Computed values

[PBEsol] NiCu₂Al₂, film with its surfaces parallel to the (0001) planes, about 10 Å thick (on the ordered crystal's own axes), with In for the outermost Al: density of electronic states g(E) within roughly 0.2 eV on either side of the Fermi level = 0.622 states/eV per atom
[r2SCAN] MgPd₆Ga₈, film with its surfaces parallel to the (10-11) planes, about 12 Å thick (on the ordered crystal's own axes), with Sn for the outermost Ga: density of electronic states g(E) within roughly 0.2 eV on either side of the Fermi level = 0.325 states/eV per atom
[r2SCAN] Ir₂B₃ (P6₃/mmc), (10-10) surface, 5.4 Å film: density of electronic states g(E) within roughly 0.2 eV on either side of the Fermi level = 0.148 states/eV per atom
[LDA] ScAgAs₂ (P4/nmm), (101) surface, 10.7 Å film: density of electronic states g(E) within roughly 0.2 eV on either side of the Fermi level = 0.347 states/eV per atom
[vdW-DF2] LiCaCoH₆, film with its surfaces parallel to the (110) planes, about 9 Å thick, with Br for the outermost H: density of electronic states g(E) within roughly 0.2 eV on either side of the Fermi level = 0.161 states/eV per atom
[r2SCAN] TiNbGe (P-62m), (10-10) surface, 11.9 Å film: density of electronic states g(E) within roughly 0.2 eV on either side of the Fermi level = 0.759 states/eV per atom
[MS0] Ni2MnGa (I4/mmm): density of electronic states g(E) within roughly 0.2 eV on either side of the Fermi level = 0.378 states/eV per atom, average vF = 6.409 10⁵ m/s, spin polarisation near the Fermi level = 3.52 %, maximum local spin moment = 3.565 μ_B [expt.: Ni2MnGa (L2_1 austenite, Fm-3m): ordered moment 3.84 μB (for Mn, neutron diffraction)]
[r2SCAN+rVV10] Mo2Ru3Ni (P3m1), (11-20) surface, 4.1 Å film: density of electronic states g(E) within roughly 0.2 eV on either side of the Fermi level = 1.105 states/eV per atom
[r2SCAN] IrRhAl₂ (Fm-3m), (110) surface, 6.3 Å film (remark: doubtful): density of electronic states g(E) within roughly 0.2 eV on either side of the Fermi level = 0.443 states/eV per atom
[HSE06] PtTe5 (Cmmm), (100) surface, 8.2 Å film (remark: doubtful): density of electronic states g(E) within roughly 0.2 eV on either side of the Fermi level = 0.509 states/eV per atom
[mBEEF] Cr₈Ru₅ (R-3m), (10-11) surface, 7.9 Å film: density of electronic states g(E) within roughly 0.2 eV on either side of the Fermi level = 1.104 states/eV per atom
[LDA] YPdBi2 (P4/nmm): density of electronic states g(E) within roughly 0.2 eV on either side of the Fermi level = 0.559 states/eV per atom